Simulation summary

When trigonal Hg1 Pb1 Se2 (P3m1, trigonal) is calculated with HSE06@PBE, the calculated smallest valence-to-conduction band gap at the same k-point is 1.290 eV.